{"formula": "BaMg30MnO32", "sg": "P4/mmm", "xc": "r²SCAN+U", "nearest neighbours (Mg–O) [Å]": 1.90, "nearest neighbours (Mn–O) [Å]": 2.15, "nearest neighbours (Ba–O) [Å]": 2.38}
{"formula": "Cd2Cl3F", "sg": "C2/m", "xc": "r²SCAN", "r2SCAN gap without the coupling [eV]": 4.10}
{"formula": "AgZn2Te3", "sg": "Cc", "xc": "r²SCAN+rVV10", "field gradient Vzz (Ag) [×10²¹ V/m²]": 3.37, "field gradient's asymmetry (Ag)": 0.14}
{"formula": "Al2Np", "sg": "Fd-3m", "xc": "r²SCAN", "density [g/cm³]": 7.97, "experiment": "density = 8.189 g/cm³ (X-ray density)"}